Computed values

Sn + I system (two neutral atoms in free space), lowest state found, E(AB) − E(A) − E(B) by scalar-relativistic MP2 (remark: not checked against measurements) → interaction energy (0.9 Å apart) 486.8 eV, interaction energy (1 Å apart) 309.4 eV, interaction energy (1.1 Å apart) 198.7 eV, interaction energy (1.2 Å apart) 130.0 eV, interaction energy (1.3 Å apart) 86.61 eV, interaction energy (1.4 Å apart) 58.33 eV
Si-terminated PtSi(011) slab (axes b < a < c) carrying adsorbed CH2CHCCH by rev-vdW-DF2 → zero-point energy change on adsorption 0.08 eV, net Bader charge on the adsorbate -1.20 e, work function change on adsorption (one adsorbate per 1.58 nm²) -0.29 eV, highest harmonic wavenumber of the adsorbate 3048 cm-1
Ru + Ag system (two neutral atoms in free space), lowest electronic state found, unrestricted calculation by scalar-relativistic MP2 (remark: less sure, as one determinant describes the pair poorly; unlike r2SCAN's) → net number of unpaired spins (0.5 Å apart) 3
amorphous In-Ga-Zn-O (In:Ga:Zn = 1:1:2), O atom (bonded to 2 In and 1 Zn; to 2 In, 1 Ga and 1 Zn without the defect; 3.92 Å from the defect) at interstitial H (charge -1; as a hydroxyl; nearest metals Ga at 2.3 Å, Zn at 2.4 Å, Zn at 2.5 Å, Zn at 2.5 Å and In at 3.1 Å) by HSE06 on r2SCAN geometries (remark: such values missed their lab check; a learned potential made the glass; it may ionize in a larger cell; metals trap two of the electrons, and in HSE06 such forms are almost never as stable as charge +1) → quadrupole coupling C_Q of ¹⁷O 4.69 MHz
pristine Ru(0001), C atom (bonded to 3 H and N; one of 8 alike) of intact adsorbed Zr(NMe2)4, adsorption density 0.99 nm⁻² by RPBE ΔSCF on r2SCAN+rVV10 geometries (remark: its lab check passed, but had no case like this) → core-level C 1s binding energy (from the Fermi level, calibrated to one measured line) 285.41 eV
gaseous Y(iPr-fmd), name: (N,N'-diisopropylformamidinato)yttrium by ωB97M-V//ωB97X-D3(BJ) (remark: not checked against measurements) → vertical ionization energy 5.10 eV, adiabatic ionization energy 5.00 eV
rupture of the Si–O linkage of Si(OH)3-OSi(OH)3 (a molecular model of SiO2) on attack by HF together with CH3COOH in water, 3 more waters included explicitly, 1 mol dm⁻³ etchant with its components already associated, proceeds associatively by LC-ωPBE-D3(BJ)/SMD//B3LYP-D4 (remark: this method missed its lab check) → Gibbs energy barrier at 25 °C (largest rise from the reactants or any minimum reached first) 52.5 kJ/mol, log10 of the Eyring rate per bond in s⁻¹ (25 °C, 1 mol/L of preassociated etchant) 3.6
parallel vdW bilayer with the lower WSe2 layer on AbA sites and the upper MoSe2 layer on BcB sites, registry given bottom first, anions in caps, strained to a shared lattice constant a by r2SCAN+rVV10 (remark: not checked against measurements) → interlayer spacing between the facing atomic planes 3.266 Å, electrostatic potential step (vacuum above minus below) -82.8 mV, interlayer shear mode of rigid layers 15.3 cm-1, interlayer breathing mode of rigid layers 26.7 cm-1, electron transfer from the lower layer to the upper 2.48 ×10¹² cm⁻²
anion dissociation (Si2H5Cl⁻ → SiH3SiHCl + H⁻, gas phase), parent molecule: chlorodisilane by ωB97M-V//ωB97X-D3(BJ) (remark: not checked against measurements) → dissociation energy at 0 K 3.15 eV
In-terminated InAs(001)/Al2O3 heterostructure, In atom (bonded to 1 H at 1.70 Å, 1 O at 2.13 Å and 2 As at 2.60 to 2.61 Å; 0.8 Å into the InAs from the interface) in a stack by PBEsol ΔSCF on HSE06 geometries (remark: atoms' shifts narrowly missed their lab check; one small model of the interface) → core-level In 3d binding-energy shift (relative to the mean line inside the InAs) -0.32 eV, initial-state part of the In 3d shift (relative to the mean line inside the InAs) -0.62 eV, final-state (screening) part of the In 3d shift (relative to the mean line inside the InAs) 0.30 eV
Co at the coincidence interface of Rh(111) with Ti-terminated TiN(111), one solute atom per 1.00 nm², matched at 16:13 surface cells, rotated by 13.9°, TiN strained by -0.4% and -0.4% by DFT (PBEsol) (remark: the same calculation in r2SCAN missed its lab check; an idealized interface, with no sites tried inside the TiN; the conductor would break within itself first) → Rice-Wang change in the work of separation per solute atom (negative if embrittling) (solute on the Rh fracture surface) -0.08 eV
aqueous half-reaction [Cu(H2NSO3)(H2O)5]⁺ + e⁻ ⇌ [Cu(H2NSO3)(H2O)3] + 2 H2O, ligand, in any protonation state: sulfamate by LC-ωPBE-D3(BJ)/SMD//B3LYP-D4 with no outer waters and a literature proton hydration energy (remark: the same calculation in ωB97M-V/SMD missed its lab check; the method's mean absolute error on like measurements is 0.44 V) → standard reduction potential vs SHE 0.76 V